* orthorhombic lithium monoboride (LiB) [Pmma]: PBEsol net magnetic moment μ 0.00 μB per atom
* trigonal lithium gallium niobium oxide Li2Ga2Nb2O9 [P-3c1]: HSE06 net magnetic moment μ 0.00 μB per atom
* rhombohedral potassium vanadium molybdenum oxide KVMoO6 [R3m]: r²SCAN+rVV10 net magnetic moment μ 0.00 μB per atom
* BaSnS3 [Pnma]: HSE06+D3 net magnetic moment μ 0.00 μB per atom
* orthorhombic scandium tin selenide Sc2SnSe4 [Pnma]: r²SCAN+rVV10 net magnetic moment μ 0.00 μB per atom
* orthorhombic sodium nitride Na2N [Cmm2]: rev-vdW-DF2 net magnetic moment μ 0.00 μB per atom
* trigonal CaMg2Si4As6 [P312]: PBEsol net magnetic moment μ 0.00 μB per atom
* rhombohedral palladium boride Pd2B [R-3m]: rev-vdW-DF2 net magnetic moment μ 0.00 μB per atom
* orthorhombic sodium copper oxide NaCu3O2 [Ibam]: r²SCAN+U net magnetic moment μ 0.00 μB per atom
* monoclinic aluminum tungsten oxide AlWO4 [C2/m]: r²SCAN+U+rVV10 net magnetic moment μ 0.00 μB per atom
* hexagonal sodium tantalum niobium oxide Na3TaNb2O6 [P-6m2]: r2SCAN net magnetic moment μ 0.00 μB per atom
* triclinic sodium perrhenate (NaReO4) [P-1]: r²SCANh net magnetic moment μ 0.00 μB per atom
* monoclinic ThZr2GeO8 [Cm]: r2SCAN net magnetic moment μ 0.00 μB per atom
* hexagonal yttrium indium nitride Y3InN2 [P63/mmc]: rev-vdW-DF2 net magnetic moment μ 0.00 μB per atom
* SiP4SeCl2 [P21/c]: r²SCAN+rVV10 net magnetic moment μ 0.00 μB per atom
* cubic ordered ZnSe0.75S0.25 [P-43m]: r²SCANh net magnetic moment μ 0.00 μB per atom